{"compound": "reaction Mo(N(CH3)2)* → Mo(CH3NCH2)* + H* on Mo(111)", "method": "harmonic transition-state theory on optB88-vdW//rev-vdW-DF2", "remark": "the same calculation in rev-vdW-DF2 missed its lab check on barriers; the barrier may be too low, as DFT didn't follow the whole path", "log10 of the forward rate constant in s⁻¹ (200 °C)": 7.2, "log10 of the forward rate constant in s⁻¹ (300 °C)": 8.2, "log10 of the forward rate constant in s⁻¹ (400 °C)": 8.9, "log10 of the backward rate constant in s⁻¹ (300 °C, per site at unit coverages)": 7.3}